## MgFe2O3, (001) slab, about 13 Å thick, with nickel in place of the outermost iron
WC results
DOS near EF (about ±0.2 eV): 0.519 states/eV per atom
spin polarisation of the electronic states near the Fermi level: -70.61 %
highest spin moment of any atom: 3.577 Bohr magnetons

## In2GaP3(100) surface (I-4m2), 4.0 Å thick
HSE06@PBE results
calculated VBM–CBM gap: 2.27 eV

## Mg5Au2Zn5 (Pm)
PET-OMAD-S (machine-learned potential) results
heat of formation: -0.04 eV atom⁻¹

## GeSiO4 (C222_1), phosphorus atom occupying an oxygen lattice site (site 1 of 2), site fraction 1/16
DFT-LDA results
remark: doubtful: it includes the strain energy of another functional's geometry
substitution energy: 5.68 eV

## Au3In(100) surface (Pmmn), 9.4 Å thick
WC results
DOS near EF (about ±0.2 eV): 0.415 states/eV per atom

## alpha-GeTe(11-20) surface, 4.2 Å thick
SCAN results
valence band maximum below the vacuum level: 4.48 eV

## HfZrC2 (R-3m), +1% in-plane biaxial strain, (0001)-oriented (pseudocubic {111})
optB88-vdW results
DOS near EF (about ±0.4 eV): 0.153 states/eV per atom

## Na5Li3F8 (I4/mmm)
DFT (PBEsol) results
mh* (harmonic average over directions): 2.317 mₑ